| Formula | Space group | Case | Method | Result |
|---|---|---|---|---|
| ZnCu2SiS2Se2 | C2 | mercury substitutional on copper, 1 in 8 | DFT (r2SCAN) | calculated widest DOS gap near the Fermi level EF 0.964 eV; calculated electronic gap between occupied and empty levels 0.000 eV |
| SnMn2MgO6 | R3 | fluorine substitutional on oxygen (site 1 of 2), 1 in 24 | hybrid DFT (HSE06) | calculated widest DOS gap near the Fermi level EF 2.093 eV; calculated electronic gap between occupied and empty levels 2.093 eV; total magnetic moment per cell 33 μ_B; largest atomic spin magnetic moment 4.332 μ_B |